Computed values

tetragonal CaBiO2I(100) surface (No. 107) (slab thickness = 6.0 Å) was studied in MACE-MPA-0 (machine-learned potential), where its surface energy equals 0.70 J/m².
Within PET-OMAD-S (machine-learned potential), tetragonal ScBiSe(110) surface (No. 129) (slab thickness = 5.4 Å) is found to have a surface energy of 0.48 J/m².
Within PET-OMat-S (machine-learned potential), tetragonal Nb3IrPt2(101) surface (No. 123) (slab thickness = 8.2 Å) is found to have a surface energy of 2.35 J/m².
monoclinic AgGa4Al3(010) surface (No. 12) (slab thickness = 5.8 Å) was studied in r2SCAN (remark: doubtful: the cells may differ in a second way, such as a distortion that only some of them made, so their differences needn't come from the stated change), where its surface energy equals 0.65 J/m².
orthorhombic Cs2Te3(110) surface (No. 36) (slab thickness = 6.9 Å) was studied in PET-OMat-S (machine-learned potential), where its surface energy equals 0.10 J/m².
tetragonal La2Hf2O5Se2(101) surface (No. 139) (slab thickness = 8.0 Å) was studied in N12 (remark: doubtful: it includes the strain energy of another functional's geometry), where its surface energy equals 0.85 J/m².
The (10-10) surface of LiGaPb2O6 (P-31m) (4.7 Å film) was studied in r2SCAN, where its surface energy equals 1.46 J/m².
The (110) surface of Pb4CdS5 (I4) (6.5 Å film) was studied in PBEsol, where its surface energy equals 0.28 J/m².
Within r2SCAN, monoclinic Ti2V3Si4(010) surface (No. 14) (slab thickness = 12.8 Å) is found to have a surface energy of 2.64 J/m².
The (010) surface of ZrTaC2 (Pmmn) (6.8 Å film) was studied in MACE-MPA-0 (machine-learned potential), where its surface energy equals 2.00 J/m².
Within HSE06, cubic TiIrPdCu(110) surface (No. 216) (slab thickness = 8.5 Å) (remark: doubtful: it includes the strain energy of another functional's geometry) is found to have a surface energy of 2.05 J/m².
Within HSEsol, tetragonal ordered Zr0.5Ti1.5Ge(100) surface (No. 107) (slab thickness = 5.6 Å) (remark: doubtful: it includes the strain energy of another functional's geometry) is found to have a surface energy of 2.33 J/m².
rhombohedral ZrTi6Ge4(0001) surface (No. 166) (slab thickness = 7.0 Å) was studied in PBEsol, where its surface energy equals 1.92 J/m².
cubic CaYPt2(110) surface (No. 225) (slab thickness = 9.7 Å) was studied in optB88-vdW (remark: doubtful: it includes the strain energy of another functional's geometry), where its surface energy equals 1.20 J/m².
The (100) surface of NbAsO5 (P4/n) (9.9 Å film) was studied in optB86b-vdW (remark: doubtful: it includes the strain energy of another functional's geometry), where its surface energy equals 1.25 J/m².
Within MACE-MPA-0 (machine-learned potential), the (100) surface of K2CdSnS4 (C2) (14.2 Å film) is found to have a surface energy of 0.22 J/m².
The (100) surface of Co3Si (Pmmn) (4.0 Å film) was studied in HSE06 (remark: doubtful: it includes the strain energy of another functional's geometry), where its surface energy equals 1.18 J/m².
Within r2SCAN+SOC, rhombohedral InAlAsSb(11-20) surface (No. 160) (slab thickness = 10.8 Å) (remark: doubtful: it includes the strain energy of another functional's geometry) is found to have a surface energy of 0.51 J/m².
Within PET-MAD-S 1.6 (machine-learned potential), the (101) surface of V5GaGe2 (I4/mcm) (10.6 Å film) is found to have a surface energy of 2.25 J/m².
hexagonal Ti4AlSiN2(11-20) surface (No. 187) (slab thickness = 5.9 Å) was studied in r2SCAN+D3(BJ), where its surface energy equals 2.67 J/m².
The (110) surface of Au4Ag7Sb (C2/m) (11.2 Å film) was studied in PBEsol, where its surface energy equals 1.08 J/m².
orthorhombic HfIn2(010) surface (No. 65) (slab thickness = 6.7 Å) was studied in PET-OMat-S (machine-learned potential), where its surface energy equals 1.09 J/m².
Within WC, monoclinic RbHgBr3(001) surface (No. 12) (slab thickness = 10.2 Å) (remark: doubtful: it includes the strain energy of another functional's geometry) is found to have a surface energy of 0.04 J/m².
Within LDA, the (110) surface of PdAl4Si (I41/amd) (8.4 Å film) (remark: doubtful: it includes the strain energy of another functional's geometry) is found to have a surface energy of 1.30 J/m².
Within HSE06, rhombohedral Y2PtTe(10-10) surface (No. 166) (slab thickness = 10.6 Å) (remark: doubtful: it includes the strain energy of another functional's geometry) is found to have a surface energy of 1.06 J/m².
tetragonal Sn4BiTe5(110) surface (No. 87) (slab thickness = 7.0 Å) was studied in HSE06 (remark: doubtful: it includes the strain energy of another functional's geometry), where its surface energy equals 0.20 J/m².
orthorhombic Mn2B(010) surface (No. 70) (slab thickness = 7.1 Å) was studied in PET-OMat-S (machine-learned potential), where its surface energy equals 2.93 J/m².
Within r2SCAN, the (001) surface of La2CrO6 (C2/c) (4.0 Å film) is found to have a surface energy of 0.78 J/m².
Within HISS, monoclinic Cd4HgS3Te2(010) surface (No. 8) (slab thickness = 4.3 Å) (remark: doubtful: it includes the strain energy of another functional's geometry) is found to have a surface energy of 0.24 J/m².
Within PET-OMAD-S (machine-learned potential), trigonal Zr4CSb2As(11-20) surface (No. 164) (slab thickness = 9.0 Å) is found to have a surface energy of 1.57 J/m².
monoclinic Pb6S5(110) surface (No. 12) (slab thickness = 17.6 Å) was studied in PBEsol, where its surface energy equals 0.35 J/m².
tetragonal CaSc4Zn5(110) surface (No. 123) (slab thickness = 4.7 Å) was studied in PBEsol, where its surface energy equals 1.30 J/m².